Simulation summary

HSE06 hybrid DFT run on trigonal Mg3Cu3S4Te2 (P3m1, no. 156) finished: mean atomic volume = 22.7 Å^3/atom
r2SCAN+SOC run on rhombohedral BaPdCdGa (R3m, no. 160), ε_[0001] = -1%, uniaxial finished: mean atomic volume = 26.4 Å^3/atom